First-principles data

crystal; symmetry; method; volume per atom [Å³/atom]
Ag6BiO11C; No. 9; r2SCAN+rVV10; 13
CuZnGaO6S; No. 9; HSE06; 20